DFT results

formula & symmetry & system & theory & remark & result & observed \\
\hline
Ni4Ag3In3 & P-3m1 & Pb substituting for In (11-fold site), 1 in 9 & r2SCAN+SOC & - & D(E) averaged from about 0.4 eV below to about 0.4 eV above E$_F$ 0.561 states/eV per atom & - \\
HfO2 & P42/nmc & (100) surface, 5.3 Å film & optB88-vdW & doubtful: it includes the strain energy of another functional's geometry & surface energy per unit area 2.15 J m-2 & - \\
Mg$_2$MoPd$_9$ & P4/mmm, tetragonal & zinc atom occupying a magnesium lattice site (ZnMg), site fraction 1/8 & optPBE-vdW & - & D(E) averaged from about 0.4 eV below to about 0.4 eV above E$_F$ 0.789 states/eV per atom & - \\
Co$_8$Ni$_2$Pt & C2/m, monoclinic & - & SOGGA & doubtful: it includes the strain energy of another functional's geometry & enthalpy of formation 0.01 eV atom⁻¹ & - \\
arsenopyrite-type IrN$_2$ & - & boron atom occupying a nitrogen lattice site (BN) (site 1 of 2), site fraction 1/24 & PBEsol0 & doubtful: the cell isn't fully relaxed & calculated largest eigenvalue gap in the neighborhood of the Fermi level 1.503 eV; calculated energy gap between occupied and unoccupied states 1.503 eV & - \\
MgBi$_2$ & C2/m, monoclinic & - & DFT (PBEsol) & - & enthalpy of formation -0.08 eV atom⁻¹ & - \\
Fe$_2$CuAl$_3$ & P4/mmm, tetragonal & - & BEEF-vdW & - & D(E) averaged from about 0.4 eV below to about 0.4 eV above E$_F$ 0.871 states/eV per atom; highest spin magnetic moment among all atomic sites 0.000 Bohr magnetons & - \\
HfZr$_2$ (10$\bar{1}$0) surface & P6/mmm, hexagonal & 4.3-Å-thick slab & SevenNet-0 (machine-learned potential) & - & surface energy per unit area 1.45 J m-2 & - \\
MoCu5 & R32 & - & DFT (LDA) & doubtful: it includes the strain energy of another functional's geometry & enthalpy of formation 0.31 eV atom⁻¹ & - \\
LaYPdCu (1 1 0) surface & F$\bar{4}$3m, cubic & 10.0-Å-thick slab & optPBE-vdW & - & calculated E$_g$ 0.00 eV & - \\
CrSi & P4/nmm & (100) surface, 10.5 Å film & DFT (LDA) & - & WF 4.72 eV & CrSi (P213): work function = 3.47 eV (298 K) \\
MgCdGe2P4 & I-4 & - & DFT (PBEsol) & - & calculated largest eigenvalue gap in the neighborhood of the Fermi level 1.327 eV; calculated energy gap between occupied and unoccupied states 1.327 eV & - \\